Computed values

SnAg3 (space group P6_3/mmc) was studied in PBEsol, where its density of states within about 0.4 eV of the Fermi energy equals 0.257 states/eV per atom.